DFT results

When Ca3CdCrO6 (#167) is calculated with PBE+U, the unit cell dimension a is 9.273 Å and the cell length c is 11.23 Å.

When Fe3O4 (Fd-3m) is calculated with DFT (PBE) (remark: not the ground state), the calculated band gap E_g is 0.00 eV.

When As3Se2S (#164) (at 15 GPa) is calculated with PBE+D3(BJ), the atomic volume is 17.0 Å3/atom.

We ran PET-OMAD-S (machine-learned potential) on Sc6CdB2Sb (P4/mmm) and found that its enthalpy of formation is -0.47 eV/atom.

When Sr2CoSe3O9 (#2) is calculated with PBE+U, the magnetic moment per atom is 0.00 Bohr magnetons per atom.

We ran PET-OMAD-S+D3(BJ) (machine-learned potential) on ordered Mg0.875Zn0.125O (#65) and found that its atomic volume is 9.2 Å3/atom.

We ran DFT (PBEsol) on NbCuCo2 (#123) and found that its atomic volume is 11.9 Å3/atom.

When chalcopyrite MgSiP2 (I-42d) is calculated with HSE06@PBE, the calculated smallest direct gap is 2.031 eV. In the lab, MgSiP2 (I-42d) shows a band gap of 2.03 eV (chalcopyrite, 298 K, pseudodirect, E perpendicular to c, photoconductivity).

When ordered In0.25Ga0.75N (#8) (+1% biaxial strain in the (100) plane, other dimensions held) is calculated with DFT (PBE), the mean NN distance is 2.002 Å, the shortest bond length from Ga to its first coordination sphere is 1.952 Å and the longest Ga bond length in the first coordination shell is 2.060 Å.

We ran DFT-LDA on a sheet of WNCl (remark: doubtful) and found that its electron work function is 5.51 eV.

We ran PBE+D3 on thenardite (Na2SO4) (Fddd) (remark: doubtful) and found that its direction-averaged hole mass m_h (harmonic mean) is 4.137 m0.

When MnS (#194) is calculated with DFT (PBE), the unit cell dimension a is 3.542 Å, the cell length c is 5.929 Å, the ρ_calc is 4.486 g/cm³, the mean NN distance is 2.526 Å, the shortest bond length from S to its first coordination sphere is 2.526 Å and the longest S bond length in the first coordination shell is 2.526 Å. Experimentally, MnS (α, cubic, Fm-3m) has a density of 4 g/cm³ (298 K).

When a sheet of NbSSe is calculated with PBE+SOC (remark: doubtful), the electron work function is 5.82 eV.

We ran DFT (PBE) on Tl6AsSbO6 (Cm) (at 1 GPa) and found that its atomic volume is 22.2 Å3/atom.

We ran BLYP on Y2PtZn (#123) and found that its lowest optical phonon frequency at Γ (imaginary shown as negative) is 72.97 cm-1.

We ran DFT (PBE) on Ru4CoSiP2 (Pbam) and found that its maximum atom-resolved spin moment is 0.000 Bohr magnetons.